Relaxed structures from a DFT study of Pt on Al's site in InAl7N8 (Cm)

They can include metastable forms and reference structures, such as a clean host or a free molecule. Learned potentials proposed many of the starting structures, and made any amorphous part.

A periodic cell (Al27In4N32Pt, charge -2, net moment 1 μB), relaxed in HSE06:
64
Lattice="-5.0701 6.3149 5.4776 5.0701 6.3149 -5.4776 -5.1002 6.3149 -5.4806" pbc="T T T"
Al -0.05 11.019 -8.186
N -0.74 9.45 -7.436
Al -2.644 9.472 -7.331
Pt -2.469 13.096 -7.283
Al -2.611 15.746 -7.304
N -0.337 12.585 -7.22
Al -0.048 6.306 -5.456
In 0.012 9.448 -5.491
N -3.181 9.459 -5.458
N 2.11 9.5 -5.524
In -5.033 12.617 -5.548
Al -5.127 9.474 -5.449
Al -0.009 12.609 -5.394
N -3.195 15.802 -5.44
N -2.98 12.582 -5.232
Al 2.532 7.904 -4.58
N -0.736 7.771 -4.52
Al -2.595 7.881 -4.544
N -5.754 8.001 -4.475
N -5.744 10.949 -4.483
Al -2.524 11 -4.49
Al -2.53 14.208 -4.536
N -5.743 14.289 -4.484
N -5.77 17.245 -4.46
N -0.639 11.115 -4.441
N 1.696 8.194 -2.98
N 1.768 4.51 -2.857
Al -0.034 4.726 -2.756
Al -0.105 7.884 -2.767
N -3.188 4.698 -2.74
Al -5.153 7.886 -2.692
N -3.197 7.915 -2.735
Al -5.093 11.038 -2.741
N -3.186 11.006 -2.692
Al 0.005 11.042 -2.702
Al -5.1 14.219 -2.739
N -3.188 14.233 -2.708
N -0.764 6.299 -1.982
N -5.778 9.503 -1.961
N -0.72 12.616 -1.959
Al -2.613 12.621 -1.851
N -0.609 3.133 -1.808
Al -2.507 3.159 -1.85
Al -2.675 6.304 -1.822
Al -2.524 9.452 -1.824
N -0.622 9.472 -1.8
Al -7.589 12.616 -1.823
N -5.665 12.627 -1.829
N -2.963 9.436 -0.015
In -5.063 9.467 -0.004
Al -0.038 9.461 0.04
N -8.094 12.62 -0.004
N -3.166 12.621 -0.003
In -0.024 12.614 0.002
N -3.122 6.304 0.066
Al -7.645 11.051 0.939
Al -2.52 4.725 0.968
N -5.712 7.79 1.033
Al -2.522 7.882 0.967
Al -2.561 11.028 0.975
N -5.781 11.155 0.972
N -3.155 4.768 2.785
N -3.162 7.832 2.779
Al -5.072 7.873 2.771

A periodic cell (Al27In4N32Pt, charge -3), relaxed in HSE06:
64
Lattice="-5.0701 6.3149 5.4776 5.0701 6.3149 -5.4776 -5.1002 6.3149 -5.4806" pbc="T T T"
Al -0.021 11.055 -8.181
N -0.683 9.462 -7.436
Al -2.592 9.539 -7.285
N -0.116 12.653 -7.254
Al -2.604 15.773 -7.322
Pt -2.793 12.067 -7.032
In -5.065 6.345 -5.477
N -2.967 6.309 -5.47
N 1.961 6.326 -5.486
In 0.046 9.489 -5.485
N 2.146 9.519 -5.477
N -3.131 15.809 -5.451
Al 0.013 6.322 -5.447
N -3.155 9.395 -5.405
Al -5.079 9.486 -5.427
Al -5.078 15.786 -5.446
N -2.986 12.722 -5.066
Al -2.512 11.046 -4.555
N -0.647 7.791 -4.511
Al -2.512 7.873 -4.522
Al 2.544 7.919 -4.496
N -5.74 8.013 -4.455
N -5.708 10.963 -4.465
N -5.702 14.319 -4.475
N -5.7 17.269 -4.484
N -0.612 11.155 -4.44
Al -2.481 14.299 -4.446
N 1.79 4.409 -3.056
N -3.145 7.967 -2.757
N 1.802 8.106 -2.848
N -3.148 4.673 -2.749
Al 0.009 4.796 -2.712
Al -5.07 7.921 -2.708
Al -0.01 7.887 -2.741
Al -5.05 11.037 -2.732
N -3.144 11.023 -2.689
Al 0.039 11.076 -2.708
Al -5.051 14.236 -2.735
N -3.142 14.278 -2.648
N -0.843 6.358 -1.997
N -0.669 12.652 -1.958
N -5.769 9.488 -1.946
Al -2.455 9.467 -1.862
Al -2.566 12.644 -1.859
Al -2.456 3.193 -1.803
N -0.557 3.168 -1.784
Al -2.779 6.332 -1.816
N -0.557 9.505 -1.804
Al -7.54 12.642 -1.811
N -5.615 12.635 -1.821
In 0.07 6.314 -0.095
N -2.907 9.427 -0.066
In -5 9.511 0.001
Al -5.066 6.336 0.068
N -3.091 6.327 0.117
Al -2.472 11.027 0.859
Al -2.483 4.754 0.986
N -5.663 7.844 1.042
Al -2.477 7.908 0.984
Al -7.593 11.06 0.951
N -5.736 11.184 0.984
N -3.119 4.793 2.799
Al -5.011 7.916 2.78
N -3.109 7.859 2.805

A periodic cell (Al27In4N32Pt, charge +1), relaxed in HSE06:
64
Lattice="-5.0701 6.3149 5.4776 5.0701 6.3149 -5.4776 -5.1002 6.3149 -5.4806" pbc="T T T"
Al -0.028 11.008 -8.207
N -0.749 9.482 -7.435
Al -2.629 9.468 -7.302
Pt -2.518 12.631 -7.299
Al -2.629 15.793 -7.302
N -0.511 12.63 -7.17
Al -0.056 6.315 -5.461
N -3.176 9.486 -5.459
In 0.003 9.465 -5.49
N 2.105 9.485 -5.482
In -5.059 12.63 -5.481
N -3.175 15.775 -5.458
Al -5.127 9.481 -5.441
Al -5.125 15.78 -5.441
N -2.908 12.63 -5.311
Al 2.54 7.885 -4.601
N -0.707 7.785 -4.5
Al -2.575 7.886 -4.546
N -5.758 7.996 -4.465
N -5.739 10.953 -4.473
Al -2.506 10.997 -4.469
N -5.739 14.308 -4.473
Al -2.507 14.263 -4.469
N -5.758 17.264 -4.465
N -0.64 11.131 -4.44
N 1.811 4.725 -2.843
Al -0.102 4.756 -2.758
Al -0.103 7.876 -2.758
N 1.81 7.907 -2.844
N -3.195 4.729 -2.718
Al -5.098 7.938 -2.73
N -3.195 7.901 -2.718
Al -5.11 11.032 -2.724
N -3.193 11.017 -2.7
Al -0.011 11.059 -2.701
Al -5.111 14.229 -2.724
N -3.193 14.244 -2.7
N -5.819 9.464 -1.957
N -0.72 12.63 -1.961
N -0.718 6.315 -1.942
Al -2.507 3.169 -1.824
N -0.586 3.169 -1.813
Al -2.613 6.315 -1.808
Al -2.507 9.462 -1.825
N -0.585 9.462 -1.812
Al -7.587 12.631 -1.83
N -5.672 12.63 -1.83
Al -2.611 12.63 -1.848
N -3.13 6.315 0.05
In -5.066 9.481 -0.013
N -2.964 9.461 -0.005
N -8.076 12.631 -0.01
N -3.168 12.631 -0.012
Al -5.054 6.315 0.152
Al -7.645 11.061 0.932
Al -2.53 11.061 0.876
Al -2.519 4.732 0.96
N -5.711 7.815 1.037
Al -2.519 7.899 0.96
N -5.777 11.161 0.977
N -3.169 4.748 2.765
Al -5.081 7.887 2.776
N -3.169 7.884 2.765
In -5.069 6.315 5.464

A periodic cell (Al27In4N32Pt, charge +1), relaxed in HSE06:
64
Lattice="-5.0701 6.3149 5.4776 5.0701 6.3149 -5.4776 -5.1002 6.3149 -5.4806" pbc="T T T"
Al -0.024 10.998 -8.214
N -0.743 9.475 -7.432
Al -2.623 9.445 -7.299
Pt -2.523 12.63 -7.283
Al -2.623 15.816 -7.299
N -0.511 12.63 -7.213
Al -0.05 6.315 -5.456
N 1.908 6.316 -5.472
N -3.174 9.476 -5.457
In 0.004 9.468 -5.487
N 2.104 9.486 -5.485
In -5.092 12.63 -5.481
N -3.173 15.784 -5.456
Al -5.126 9.475 -5.445
Al -5.125 15.786 -5.444
N -2.95 12.63 -5.326
Al 2.541 7.896 -4.587
N -0.696 7.786 -4.493
Al -2.567 7.884 -4.54
N -5.757 7.996 -4.468
N -5.744 10.946 -4.471
Al -2.516 10.995 -4.478
N -5.743 14.315 -4.471
Al -2.517 14.264 -4.478
N -5.757 17.265 -4.468
N -0.65 11.141 -4.449
Al -0.089 4.742 -2.751
N 1.823 4.659 -2.823
Al -0.089 7.89 -2.75
N 1.822 7.972 -2.822
N -3.192 4.726 -2.718
Al -5.094 7.948 -2.736
N -3.192 7.905 -2.718
Al -5.109 11.035 -2.722
N -3.193 11.023 -2.705
Al -0.013 11.066 -2.707
Al -5.109 14.225 -2.722
N -3.193 14.238 -2.705
N -0.71 6.315 -1.954
N -5.813 9.472 -1.954
N -0.723 12.63 -1.957
Al -2.508 3.164 -1.825
N -0.591 3.159 -1.813
Al -2.61 6.315 -1.816
Al -2.508 9.467 -1.826
N -0.59 9.472 -1.812
Al -7.589 12.631 -1.829
N -5.672 12.63 -1.827
Al -2.612 12.63 -1.838
N -3.132 6.315 0.041
In -5.065 9.478 -0.01
N -2.965 9.46 -0.008
N -8.069 12.631 -0.006
Al -5.06 6.316 0.127
Al -2.529 11.05 0.891
Al -7.637 11.063 0.938
Al -2.526 4.732 0.961
N -5.72 7.806 1.028
Al -2.526 7.9 0.96
N -5.767 11.159 0.984
N -3.17 4.759 2.765
Al -5.083 7.88 2.771
N -3.171 7.872 2.765
In -5.066 6.315 5.465

A periodic cell (Al27In4N32Pt, charge -1), relaxed in HSE06:
64
Lattice="-5.0701 6.3149 5.4776 5.0701 6.3149 -5.4776 -5.1002 6.3149 -5.4806" pbc="T T T"
Al -0.077 11.012 -8.184
N -0.746 9.443 -7.438
Al -2.649 9.458 -7.338
Al -2.609 15.786 -7.302
N -0.473 12.601 -7.192
Pt -2.481 13.101 -7.242
Al -0.055 6.295 -5.454
N -3.184 9.449 -5.46
In 0.006 9.442 -5.498
N 2.105 9.49 -5.517
In -5.029 12.602 -5.53
Al -0.001 12.607 -5.368
N -3.193 15.792 -5.443
N -2.92 12.574 -5.304
Al 2.526 7.895 -4.603
N -0.73 7.768 -4.517
Al -2.593 7.87 -4.55
N -5.764 7.989 -4.46
N -5.741 10.943 -4.483
Al -2.509 10.975 -4.498
Al -2.517 14.218 -4.522
N -5.738 14.276 -4.489
N -5.772 17.242 -4.46
N -0.634 11.108 -4.443
N 1.778 4.509 -2.859
N 1.737 8.145 -2.942
Al -0.025 4.71 -2.758
Al -0.107 7.88 -2.777
N -3.215 4.715 -2.722
Al -5.125 7.906 -2.697
N -3.196 7.892 -2.729
Al -5.095 11.034 -2.738
N -3.186 11.007 -2.712
Al 0.003 11.042 -2.702
Al -5.106 14.211 -2.738
N -3.191 14.222 -2.718
N -0.725 6.295 -1.976
N -5.782 9.495 -1.958
N -0.722 12.611 -1.959
N -0.616 3.129 -1.805
Al -2.516 3.156 -1.849
Al -2.625 6.298 -1.819
Al -2.518 9.449 -1.833
N -0.609 9.46 -1.812
Al -7.589 12.614 -1.826
N -5.666 12.62 -1.828
Al -2.612 12.614 -1.849
Al -0.031 3.146 0.033
N -3.129 6.298 0.046
N -2.959 9.43 -0.027
In -5.059 9.47 0.002
Al -0.039 9.455 0.04
N -8.095 12.614 -0.006
N -3.171 12.613 -0.002
In -0.023 12.609 0
Al -7.656 11.05 0.946
Al -2.523 4.722 0.961
N -5.709 7.79 1.035
Al -2.523 7.877 0.96
Al -2.563 11.015 0.964
N -5.791 11.149 0.982
N -3.157 4.766 2.774
N -3.163 7.824 2.77
Al -5.073 7.869 2.775

A periodic cell (Al27In4N32Pt, net moment 1 μB), relaxed in HSE06 with forces of up to 0.15 eV/Å left:
64
Lattice="-5.0701 6.3149 5.4776 5.0701 6.3149 -5.4776 -5.1002 6.3149 -5.4806" pbc="T T T"
Al -0.041 10.997 -8.201
N -0.742 9.452 -7.436
Al -2.629 9.466 -7.307
Pt -2.508 12.834 -7.313
Al -2.637 15.81 -7.322
N -0.473 12.591 -7.213
Al -0.054 6.301 -5.456
In 0.006 9.448 -5.493
N -3.182 9.457 -5.456
N 2.107 9.489 -5.511
In -5.06 12.609 -5.501
N -3.18 15.767 -5.464
Al -0.001 12.606 -5.369
N -2.945 12.584 -5.308
Al 2.53 7.899 -4.597
N -0.72 7.771 -4.509
Al -2.584 7.872 -4.547
N -5.761 7.986 -4.468
N -5.748 10.936 -4.477
Al -2.521 10.981 -4.485
Al -2.524 14.219 -4.496
N -5.744 14.29 -4.481
N -5.763 17.245 -4.466
N -0.647 11.115 -4.448
N 1.768 8.065 -2.897
N 1.822 4.631 -2.808
Al -0.102 7.888 -2.769
N -3.194 4.712 -2.731
Al -0.054 4.735 -2.75
Al -5.105 7.906 -2.722
N -3.193 7.895 -2.722
Al -5.111 11.02 -2.731
N -3.197 11.004 -2.7
Al -0.015 11.054 -2.708
Al -5.11 14.211 -2.732
N -3.195 14.224 -2.71
N -0.717 6.307 -1.964
N -5.816 9.458 -1.963
N -0.728 12.62 -1.961
N -0.596 3.147 -1.817
Al -2.508 3.157 -1.843
Al -2.617 6.301 -1.821
Al -2.518 9.455 -1.821
N -0.605 9.466 -1.811
Al -7.593 12.628 -1.832
N -5.673 12.616 -1.829
Al -2.618 12.616 -1.843
Al -0.03 3.148 0.033
N -3.133 6.306 0.04
N -2.971 9.449 -0.004
In -5.074 9.463 -0.012
Al -0.034 9.454 0.035
N -8.082 12.613 -0.009
N -3.169 12.621 0.003
In -0.01 12.612 -0.01
Al -7.641 11.044 0.934
Al -2.543 11.041 0.933
Al -2.527 4.727 0.953
N -5.72 7.786 1.025
Al -2.526 7.886 0.959
N -5.77 11.146 0.984
N -3.172 4.771 2.762
Al -5.083 7.872 2.768
N -3.171 7.864 2.766

A periodic cell (Al27In4N32Pt, charge +3), relaxed in DD-RSH-CAM:
64
Lattice="-5.0701 6.3149 5.4776 5.0701 6.3149 -5.4776 -5.1002 6.3149 -5.4806" pbc="T T T"
Al -0.02 10.947 -8.251
N -0.746 9.462 -7.428
Al -2.601 9.38 -7.252
Pt -2.557 12.63 -7.328
N -0.608 12.63 -7.287
N -2.982 6.315 -5.477
N 1.906 6.315 -5.462
In -0.011 9.471 -5.48
N 2.088 9.471 -5.468
N -3.016 12.63 -5.48
Al -0.058 6.315 -5.446
N -3.181 9.463 -5.447
N -3.181 15.797 -5.447
Al 2.567 7.887 -4.631
N -0.678 7.786 -4.468
Al -2.56 7.873 -4.527
N -5.76 7.995 -4.481
N -5.763 10.93 -4.462
Al -2.535 10.961 -4.481
N -0.687 11.15 -4.46
N -5.763 14.329 -4.462
Al -2.534 14.298 -4.481
N -5.76 17.265 -4.481
Al -5.09 7.998 -2.773
N -3.207 4.725 -2.71
Al -0.152 4.747 -2.718
N 1.868 4.742 -2.72
N -3.207 7.904 -2.709
Al -0.152 7.883 -2.719
N 1.868 7.888 -2.72
Al -5.117 11.047 -2.721
N -3.203 11.035 -2.721
Al -0.04 11.069 -2.71
Al -5.117 14.212 -2.721
N -3.203 14.224 -2.721
N -5.816 9.482 -1.95
N -0.729 12.63 -1.956
N -0.739 6.315 -1.941
Al -2.526 3.156 -1.818
N -0.602 3.161 -1.814
Al -2.637 6.315 -1.815
Al -2.526 9.474 -1.818
N -0.603 9.468 -1.814
Al -7.671 9.565 -1.774
Al -7.592 12.63 -1.825
N -5.679 12.63 -1.818
Al -2.61 12.63 -1.846
Al -0.037 3.16 0.033
N -3.166 6.315 0.039
In -0.105 6.315 0.027
In -5.081 9.474 -0.002
N -2.982 9.474 0.009
Al -0.037 9.47 0.032
In -10.147 12.63 -0.024
Al -5.079 6.315 0.148
Al -2.503 11.058 0.847
Al -7.63 11.071 0.95
Al -2.546 4.718 0.964
N -5.757 7.795 1.018
Al -2.546 7.911 0.964
N -5.748 11.158 1.009
N -3.193 4.751 2.761
Al -5.11 7.875 2.768
N -3.193 7.879 2.761

A periodic cell (Al27In4N32Pt, charge +2, net moment 1 μB), relaxed in DD-RSH-CAM:
64
Lattice="-5.0701 6.3149 5.4776 5.0701 6.3149 -5.4776 -5.1002 6.3149 -5.4806" pbc="T T T"
Al -0.017 10.975 -8.235
N -0.741 9.474 -7.434
Al -2.608 9.422 -7.28
Pt -2.542 12.63 -7.299
Al -2.608 15.839 -7.28
N -0.566 12.63 -7.235
Al -0.05 6.315 -5.454
N 1.912 6.316 -5.476
N -3.17 9.477 -5.454
In 0 9.469 -5.486
N 2.103 9.479 -5.476
N -3.17 15.783 -5.454
Al -5.125 9.478 -5.446
N -2.956 12.63 -5.368
Al -5.125 15.783 -5.446
Al 2.56 7.888 -4.615
N -0.684 7.785 -4.484
Al -2.558 7.88 -4.538
N -5.753 7.997 -4.476
N -5.747 10.939 -4.466
Al -2.517 10.984 -4.471
N -0.659 11.143 -4.451
N -5.747 14.322 -4.466
Al -2.517 14.276 -4.471
N -5.753 17.264 -4.476
N 1.853 4.734 -2.793
N 1.853 7.897 -2.793
Al -5.087 7.971 -2.757
N -3.194 4.73 -2.715
Al -0.113 4.752 -2.742
N -3.195 7.901 -2.715
Al -0.113 7.88 -2.742
Al -5.108 11.039 -2.722
N -3.192 11.024 -2.706
Al -0.021 11.066 -2.708
Al -5.108 14.222 -2.722
N -3.192 14.236 -2.706
N -5.812 9.472 -1.956
N -0.719 12.63 -1.96
N -0.712 6.316 -1.944
Al -2.509 3.164 -1.821
N -0.586 3.168 -1.816
Al -2.611 6.316 -1.815
Al -2.509 9.467 -1.821
N -0.586 9.463 -1.816
Al -7.584 12.63 -1.828
N -5.67 12.631 -1.825
Al -2.605 12.63 -1.845
N -3.148 6.316 0.037
In -0.028 6.315 0.02
In -5.07 9.477 -0.008
N -2.967 9.467 0.001
In -10.151 12.63 -0.022
N -8.056 12.631 -0.005
Al -5.069 6.315 0.143
Al -7.628 11.066 0.939
Al -2.51 11.058 0.862
Al -2.527 4.726 0.959
N -5.729 7.803 1.027
Al -2.527 7.905 0.959
N -5.754 11.16 0.994
N -3.176 4.75 2.76
Al -5.091 7.88 2.77
N -3.176 7.881 2.76

A periodic cell (Al27In4N32Pt, charge +1, net moment 2 μB), relaxed in DD-RSH-CAM:
64
Lattice="-5.0701 6.3149 5.4776 5.0701 6.3149 -5.4776 -5.1002 6.3149 -5.4806" pbc="T T T"
Al -0.022 10.986 -8.221
N -0.738 9.468 -7.434
Al -2.619 9.432 -7.301
Pt -2.514 12.631 -7.268
Al -2.619 15.829 -7.301
N -0.52 12.631 -7.247
N -2.995 6.316 -5.48
N 1.911 6.316 -5.457
N -3.172 9.472 -5.455
In -0.002 9.469 -5.486
N 2.102 9.489 -5.486
N -3.172 15.789 -5.455
Al -0.049 6.315 -5.447
Al -5.128 9.475 -5.445
Al -5.127 15.786 -5.445
N -2.973 12.63 -5.338
Al 2.543 7.908 -4.578
N -0.69 7.787 -4.485
Al -2.56 7.882 -4.538
N -5.757 8 -4.469
N -5.748 10.942 -4.468
Al -2.525 10.996 -4.483
N -0.658 11.148 -4.455
N -5.748 14.319 -4.468
Al -2.525 14.264 -4.483
N -5.757 17.261 -4.469
N 1.837 4.623 -2.808
N 1.838 8.009 -2.808
N -3.19 4.727 -2.718
Al -0.073 4.733 -2.748
N -3.19 7.904 -2.718
Al -0.073 7.899 -2.748
Al -5.092 7.96 -2.743
Al -5.107 11.038 -2.723
N -3.192 11.027 -2.705
Al -0.019 11.07 -2.71
Al -5.107 14.222 -2.723
N -3.192 14.234 -2.705
N -0.693 6.316 -1.964
N -5.808 9.478 -1.956
N -0.724 12.63 -1.958
Al -2.51 3.163 -1.824
N -0.596 3.157 -1.814
Al -2.598 6.316 -1.825
Al -2.51 9.468 -1.824
N -0.596 9.474 -1.813
Al -7.589 12.63 -1.827
N -5.669 12.63 -1.822
Al -2.61 12.63 -1.832
N -3.136 6.316 0.032
In -0.022 6.315 0.005
In -5.072 9.477 -0.009
N -2.968 9.457 -0.008
Al -5.064 6.316 0.119
Al -2.527 11.038 0.9
Al -7.63 11.064 0.939
Al -2.529 4.73 0.96
N -5.728 7.798 1.023
Al -2.529 7.901 0.961
N -5.76 11.159 0.993
N -3.174 4.769 2.763
Al -5.089 7.876 2.768
N -3.174 7.862 2.763
In -5.066 6.315 5.466

A periodic cell (Al27In4N32Pt, charge -1, net moment 2 μB), relaxed in DD-RSH-CAM:
64
Lattice="-5.0701 6.3149 5.4776 5.0701 6.3149 -5.4776 -5.1002 6.3149 -5.4806" pbc="T T T"
Al -0.014 11.029 -8.192
N -0.743 9.479 -7.437
Pt -2.429 12.631 -7.373
Al -2.642 9.481 -7.321
Al -2.641 15.781 -7.321
N -0.291 12.63 -7.22
N -3.016 6.316 -5.479
Al -0.049 6.315 -5.452
N 1.906 6.316 -5.467
In 5.049 6.316 -5.474
N -3.176 9.479 -5.456
In -0.001 9.472 -5.486
N 2.104 9.497 -5.49
In -5.061 12.63 -5.515
N -3.176 15.781 -5.457
Al -5.129 9.479 -5.439
Al -5.129 15.783 -5.438
N -2.994 12.63 -5.252
N -0.708 7.783 -4.506
Al -2.567 7.893 -4.545
Al 2.523 7.91 -4.541
N -5.758 8.007 -4.457
N -5.745 10.948 -4.469
Al -2.534 11.039 -4.488
Al -2.533 14.221 -4.488
N -5.745 14.313 -4.47
N -5.758 17.255 -4.457
N -0.649 11.146 -4.444
N 1.761 4.575 -2.86
N 1.761 8.057 -2.86
Al -0.078 4.743 -2.754
Al -0.078 7.888 -2.754
N -3.168 4.7 -2.737
Al -5.084 7.916 -2.714
N -3.167 7.931 -2.736
Al -5.108 11.029 -2.727
N -3.195 11.017 -2.686
Al -0.012 11.065 -2.706
Al -5.108 14.232 -2.728
N -3.195 14.244 -2.686
N -0.75 6.316 -1.968
N -5.812 9.467 -1.959
N -0.725 12.63 -1.955
N -0.604 3.147 -1.804
Al -2.505 3.163 -1.823
Al -2.657 6.315 -1.82
Al -2.505 9.469 -1.823
N -0.603 9.484 -1.803
Al -7.595 12.63 -1.823
N -5.674 12.631 -1.826
Al -2.618 12.631 -1.836
N -2.965 9.449 -0.013
In -5.071 9.474 -0.008
Al -5.053 6.315 0.098
N -3.107 6.316 0.07
Al -2.547 11.036 0.937
Al -7.638 11.053 0.932
Al -2.516 4.735 0.967
N -5.719 7.8 1.033
Al -2.516 7.897 0.968
N -5.779 11.163 0.972
N -3.169 4.77 2.776
Al -5.082 7.881 2.772
N -3.168 7.861 2.776

A periodic cell (Al27In4N32Pt, charge -2, net moment 1 μB), relaxed in DD-RSH-CAM:
64
Lattice="-5.0701 6.3149 5.4776 5.0701 6.3149 -5.4776 -5.1002 6.3149 -5.4806" pbc="T T T"
Al -0.046 11.022 -8.186
N -0.741 9.454 -7.439
Al -2.646 9.47 -7.337
Pt -2.461 13.083 -7.274
Al -2.615 15.753 -7.31
N -0.318 12.592 -7.226
Al -0.05 6.305 -5.455
N -3.181 9.46 -5.458
In 0.006 9.452 -5.491
N 2.108 9.502 -5.522
In -5.044 12.616 -5.539
Al -5.129 9.471 -5.446
Al -0.007 12.612 -5.4
N -3.192 15.799 -5.442
N -2.992 12.588 -5.217
Al 2.528 7.91 -4.578
N -0.732 7.77 -4.52
Al -2.588 7.881 -4.547
N -5.758 8.002 -4.471
N -5.746 10.943 -4.478
Al -2.527 11.009 -4.49
Al -2.531 14.204 -4.526
N -5.745 14.295 -4.48
N -5.769 17.243 -4.459
N -0.641 11.122 -4.442
N 1.698 8.196 -2.976
N 1.759 4.49 -2.873
Al -0.035 4.723 -2.759
Al -0.1 7.886 -2.769
N -3.183 4.696 -2.741
Al -5.138 7.888 -2.695
N -3.187 7.917 -2.74
Al -5.095 11.033 -2.738
N -3.188 11.006 -2.689
Al 0.002 11.047 -2.705
Al -5.102 14.222 -2.738
N -3.191 14.234 -2.702
N -0.755 6.3 -1.984
N -5.782 9.497 -1.963
N -0.722 12.617 -1.96
N -0.613 3.131 -1.806
Al -2.508 3.159 -1.845
Al -2.668 6.304 -1.826
Al -2.52 9.453 -1.826
N -0.621 9.475 -1.802
Al -7.592 12.615 -1.824
N -5.668 12.627 -1.83
Al -2.615 12.621 -1.848
N -2.964 9.432 -0.021
In -5.066 9.466 -0.003
Al -0.038 9.461 0.04
N -8.094 12.621 -0.004
N -3.166 12.621 0
In -0.028 12.615 0.003
N -3.116 6.304 0.065
Al -7.644 11.051 0.938
Al -2.519 4.725 0.967
N -5.713 7.787 1.034
Al -2.522 7.883 0.966
Al -2.56 11.019 0.97
N -5.783 11.157 0.971
N -3.158 4.77 2.782
N -3.163 7.828 2.778
Al -5.074 7.871 2.77

A periodic cell (Al27In4N32Pt, charge -3), relaxed in DD-RSH-CAM:
64
Lattice="-5.0701 6.3149 5.4776 5.0701 6.3149 -5.4776 -5.1002 6.3149 -5.4806" pbc="T T T"
Al -0.01 11.056 -8.182
N -0.683 9.468 -7.438
Al -2.594 9.533 -7.29
N -0.103 12.651 -7.255
Al -2.605 15.777 -7.328
Pt -2.817 12.049 -7.017
In -5.07 6.344 -5.476
N -2.968 6.309 -5.47
N 1.962 6.327 -5.482
In 0.044 9.49 -5.483
N 2.147 9.523 -5.484
N -3.13 15.807 -5.452
Al 0.01 6.323 -5.446
N -3.151 9.396 -5.405
Al -5.078 9.486 -5.426
Al -5.079 15.789 -5.444
N -2.992 12.715 -5.057
N -0.65 7.789 -4.511
Al -2.512 7.873 -4.523
Al 2.546 7.929 -4.499
N -5.738 8.017 -4.453
N -5.709 10.959 -4.463
Al -2.512 11.048 -4.543
N -5.703 14.325 -4.472
N -5.702 17.268 -4.479
N -0.612 11.159 -4.44
Al -2.483 14.289 -4.448
N 1.787 4.405 -3.053
N 1.794 8.127 -2.862
N -3.14 4.673 -2.752
N -3.14 7.968 -2.757
Al 0.007 4.792 -2.718
Al -5.064 7.919 -2.708
Al -0.01 7.891 -2.745
Al -5.052 11.036 -2.731
N -3.146 11.022 -2.682
Al 0.038 11.078 -2.709
Al -5.052 14.24 -2.734
N -3.142 14.277 -2.648
N -0.833 6.358 -1.999
N -0.67 12.651 -1.959
N -5.769 9.486 -1.949
Al -2.456 9.469 -1.856
Al -2.566 12.644 -1.856
Al -2.454 3.191 -1.806
N -0.556 3.165 -1.785
Al -2.77 6.333 -1.82
N -0.56 9.508 -1.804
Al -7.542 12.644 -1.811
N -5.617 12.637 -1.822
In 0.064 6.315 -0.088
N -2.908 9.428 -0.063
In -5.004 9.507 0
Al -5.058 6.334 0.065
N -3.083 6.327 0.115
Al -2.475 11.024 0.865
Al -7.589 11.06 0.947
Al -2.481 4.752 0.985
N -5.664 7.837 1.042
Al -2.474 7.908 0.983
N -5.735 11.184 0.981
N -3.12 4.798 2.797
Al -5.014 7.912 2.777
N -3.111 7.857 2.803

A periodic cell (Al27In4N32Pt, charge +1), relaxed in DD-RSH-CAM:
64
Lattice="-5.0701 6.3149 5.4776 5.0701 6.3149 -5.4776 -5.1002 6.3149 -5.4806" pbc="T T T"
Al -0.029 11.005 -8.21
N -0.748 9.482 -7.436
Al -2.626 9.466 -7.303
Pt -2.528 12.631 -7.291
Al -2.626 15.796 -7.303
N -0.521 12.63 -7.174
Al -0.056 6.315 -5.46
N -3.173 9.486 -5.459
In 0 9.466 -5.488
N 2.105 9.484 -5.483
In -5.065 12.63 -5.477
N -3.172 15.775 -5.458
Al -5.127 9.481 -5.44
Al -5.126 15.78 -5.44
N -2.911 12.629 -5.303
Al 2.542 7.887 -4.602
N -0.706 7.782 -4.498
Al -2.571 7.884 -4.545
N -5.758 7.999 -4.466
N -5.741 10.949 -4.47
Al -2.505 10.999 -4.467
N -5.741 14.312 -4.471
Al -2.506 14.26 -4.467
N -5.758 17.262 -4.466
N -0.641 11.134 -4.439
N 1.814 4.724 -2.846
Al -0.1 4.757 -2.759
Al -0.1 7.875 -2.759
N 1.813 7.908 -2.847
N -3.196 4.73 -2.718
Al -5.099 7.941 -2.733
N -3.197 7.901 -2.718
Al -5.11 11.031 -2.724
N -3.192 11.016 -2.699
Al -0.012 11.061 -2.702
Al -5.11 14.23 -2.724
N -3.193 14.244 -2.699
N -5.818 9.464 -1.958
N -0.718 12.63 -1.962
N -0.716 6.315 -1.944
Al -2.507 3.169 -1.823
N -0.586 3.17 -1.815
Al -2.611 6.315 -1.81
Al -2.506 9.462 -1.824
N -0.586 9.462 -1.814
Al -7.588 12.631 -1.829
N -5.673 12.63 -1.831
Al -2.609 12.63 -1.848
N -3.131 6.315 0.048
In -5.069 9.48 -0.011
N -2.963 9.462 -0.006
N -8.074 12.631 -0.01
N -3.166 12.631 -0.012
Al -5.059 6.315 0.149
Al -7.642 11.063 0.933
Al -2.528 11.059 0.875
Al -2.519 4.73 0.959
N -5.711 7.813 1.038
Al -2.519 7.901 0.959
N -5.776 11.163 0.979
N -3.169 4.747 2.765
Al -5.082 7.885 2.775
N -3.169 7.884 2.764
In -5.07 6.315 5.465
